First-principles data

bare Cu(111), reaction HfCl4 → HfCl3* + Cl* at a full inhibitor layer of ethanethiol (bound by EtSH → C2H5S* + ½ H2; 6.1 per nm²), 1.48 nm² cell, gas at 10 Pa
functional: transition-state theory on r2SCAN+rVV10
remark: not checked against measurements; from a constrained structure, not a true saddle; includes a rearrangement of the surface; the inhibitors move aside, over an unknown barrier; with estimated vibrations
log10 of the first-order pre-exponential factor for reaction of the adsorbed species in s⁻¹ at 250 °C: 12.7
log10 k_fwd (k_fwd in s⁻¹, adsorbed reactant) at 250 °C: 5.5

abstraction NbF₅(g) + SiH₃(g) → NbF₄(g) + SiH₃F(g)
functional: ωB97M-V//ωB97X-D3(BJ)
remark: this method missed its lab check on activation energies
enthalpy barrier at 298 K with respect to the free reactants on the doublet potential energy surface: -0.8 kJ mol⁻¹

an isolated pair of neutral Se and Ag atoms, lowest electronic state found
functional: scalar-relativistic r2SCAN
highest occupied one-electron energy level at an internuclear separation of 0.7 Å: -2.58 eV
highest occupied one-electron energy level at an internuclear separation of 0.8 Å: -3.81 eV
highest occupied one-electron energy level at an internuclear separation of 0.9 Å: -5.98 eV
highest occupied one-electron energy level at an internuclear separation of 1 Å: -6.23 eV
highest occupied one-electron energy level at an internuclear separation of 1.1 Å: -5.94 eV
highest occupied one-electron energy level at an internuclear separation of 1.2 Å: -5.87 eV

tetragonal rutile SnO₂, In_Sn center, growth conditions chosen to minimise the dopant's formation energy, chemical potentials of -2.98 eV (In) and -3.41 eV (Sn) referenced to the elements
functional: r2SCAN with HSE06 band edges
remark: not checked against measurements
defect formation energy of the +1 charge state for EF at the valence band edge: 2.55 eV
defect formation energy of the -1 charge state for EF at the valence band edge: 2.96 eV
formation energy with the Fermi level at midgap: 1.54 eV

nitrided 4H-SiC/SiO₂ stack with (0001) and (000-1) interfaces, Si dangling bond (backed by three C) (charge 0; spin moment 1 μB; 0.7 Å into the 4H-SiC from the interface at the Si face (0001) of 4H-SiC; nearest its centre are Si at 0.0 Å, C at 1.9 Å and C at 1.9 Å) in a stack
functional: PBEsol on HSE06 geometries
remark: atoms' shifts narrowly missed their lab check; one small model of the interface
initial-state N 1s binding energy shift due to the defect, for a single atom 3.3 Å from the defect centre: 0.03 eV
defect-induced initial-state O 1s binding-energy shift averaged over 2 atoms 3.5 Å from the defect center: 0.00 eV
initial-state C 1s binding energy shift due to the defect, for a single atom 3.6 Å from the defect centre: 0.01 eV

clean (111) surface of platinum, dichlorobis(cyclopentadienyl)hafnium adsorbed, cell footprint 1.07 nm²
functional: transition-state theory on rev-vdW-DF2//r2SCAN+rVV10
remark: this method missed its lab check on desorption; a lower, reacted state exists; its electronic state is in doubt
Arrhenius Ea for molecular desorption at 250 °C: 1.11 eV
150 °C rate constant for desorption as the intact molecule, as log10(k/s⁻¹): 4.8
250 °C rate constant for desorption as the intact molecule, as log10(k/s⁻¹): 7.4
350 °C rate constant for desorption as the intact molecule, as log10(k/s⁻¹): 9.1
450 °C rate constant for desorption as the intact molecule, as log10(k/s⁻¹): 10.3

amorphous SiO2 with 4.1 OH per nm², GeH4 adsorbed, 1.45 nm² cell, gas at 10 Pa
functional: transition-state theory on optB88-vdW//r2SCAN+rVV10
remark: not checked against measurements; one patch of a glass that a learned potential made; the reference surface relaxed to a lower form; the slab has a lower form
log10 of the fractional coverage of physisorbed or chemisorbed intact molecules in equilibrium with the gas at 250 °C, not counting reactions: -6.8

substitutional Pt at a top-layer Al site of the Al-terminated γ-TiAl(110) surface, Miller indices refer to the four-atom cell
functional: rev-vdW-DF2
height of Pt relative to the top atomic plane of the clean surface: -0.23 Å
Pt offset from the lattice site: 0.23 Å
d_min(Pt–Al): 2.54 Å
d_min(Pt–Ti): 2.70 Å
Bader charge of the platinum atom: -1.97 e
maximal displacement magnitude among host atoms: 0.11 Å

amorphous InZnO_x (In/Zn = 1/3), In atom (bonded to 5 O; to 6 O without the defect; 2.57 Å from the defect) at interstitial H (charge -1; as a hydroxyl; nearest metals Zn at 2.2 Å, In at 2.4 Å, Zn at 2.5 Å, In at 2.6 Å and Zn at 2.6 Å)
functional: HSE06 on r2SCAN geometries
remark: such values missed their lab check, which had only other elements; a learned potential made the glass; it may ionize in a larger cell; metals trap two of the electrons, and in HSE06 such forms are almost never as stable as charge +1; includes a lasting rearrangement of the glass
¹¹⁵In quadrupolar coupling constant C_Q: -178 MHz

amorphous HfO2 with 6.7 OH per nm², Hf(NO3)4 adsorbed, 1.19 nm² cell
functional: transition-state theory on r2SCAN+rVV10
remark: not checked against measurements; a lower, reacted state exists; one patch of a glass that a learned potential made
Arrhenius Ea for molecular desorption at 250 °C: 2.43 eV
log₁₀ of the Arrhenius prefactor for desorption of the intact molecule, in s⁻¹, at 250 °C: 20.7
150 °C rate constant for desorption as the intact molecule, as log10(k/s⁻¹): -8.3
250 °C rate constant for desorption as the intact molecule, as log10(k/s⁻¹): -2.8
350 °C rate constant for desorption as the intact molecule, as log10(k/s⁻¹): 1.0
450 °C rate constant for desorption as the intact molecule, as log10(k/s⁻¹): 3.7

AlN (wurtzite), La content 25% of cation sites, relaxed lattice parameters and positions (zero stress), one Al₃₆La₁₂N₄₈ SQS, no configurational averaging
functional: LDA
remark: not checked against measurements
unit-cell dimension a: 3.287 Å
cell length c: 5.231 Å

(0001)-oriented LaF₃ surface, reaction La* + 3 F* + Si(CH3)3(OCH3)(g) → La vacancy + LaF2(OCH3)(g) + SiF(CH3)3(g) at a top La atom (originally bonded to 9 F), simulation cell with a 1.33 nm² cross-section parallel to the surface
functional: rev-vdW-DF2//r2SCAN+rVV10
remark: r2SCAN+rVV10 missed its lab check on which materials etch
net reaction energy per atom removed: 5.42 eV

elementary step CH₃C(O)₂CHC(CH₃)O* + * → CH₃C(CH)O* + CH₃C(O)O* on Co(0001)
functional: RPBE//rev-vdW-DF2
remark: not checked against measurements
energy change of the surface reaction, each species adsorbed on its own: -1.14 eV

SiHI₂ on Si-terminated CoSi₂(111) with 6.3 I atoms per nm² preadsorbed, 1.12 nm² of surface per periodic cell
functional: r2SCAN+rVV10//rev-vdW-DF2
remark: the same calculation in rev-vdW-DF2 missed its lab check on clean surfaces
ΔE_form with HI, SiH₄ and H₂ gases as the energy reference: -1.74 eV

second intermediate state on the reaction path for Si–Ge bond rupture by HF in water-solvated Si(OH)₃-GeH₃ (cluster model for SiGe), 3 further explicit waters, etchant at 1 mol/L, associative path; at this point: with the bond broken and a new group on the center
functional: ωB97M-V/SMD//B3LYP-D4
net atomic charge of the silicon centre from intrinsic atomic orbitals: 2.01 e
partial charge on the leaving germanium from intrinsic atomic orbital analysis: -0.29 e
Wiberg bond index of the newly formed Si–F bond: 0.62

zinc-blende-type AlN alloyed with Zn and W at cation fractions of 25% and 8.33%, respectively, relaxed lattice parameters and positions (zero stress), one Al₃₂Zn₁₂W₄N₄₈ SQS, no configurational averaging
functional: r2SCAN+rVV10
remark: not checked against measurements
unit-cell dimension a: 4.452 Å